According to DFT-r2SCAN, an O atom (bonded to 4 In; 3.24 Å from the defect) at an O vacancy holding one H (charge +1; as H on metal; the missing O was bonded to 3 In; nearest metals In at 2.1 Å, In at 2.3 Å, In at 2.5 Å, In at 3.1 Å and In at 3.2 Å) in amorphous indium-zinc oxide (5:1 In:Zn) (remark: such values missed their lab check; a learned potential made the glass) has a C_Q(¹⁷O) of 2.22 MHz and an asymmetry parameter of the nuclear quadrupole interaction of 0.43.